Calculated properties

Crystal; Space group; Case; Theory; D(E) averaged from about 0.2 eV below to about 0.2 eV above EF [states/eV per atom]; E(ε) − E(0) [meV/atom]; Mean in-plane stress (negative in compression) [GPa]
Sn2Si3C2Ge3; R3m; +1.2% biaxial strain in the (0001) plane; DFT (PBE); 0.071; 2.687; 1.919